Simulation summary

Calculations on the point defect Ca_Hf in monoclinic HfO2 with HSE yield a defect magnetic moment μ in the q = -2 state of 0 μ_B.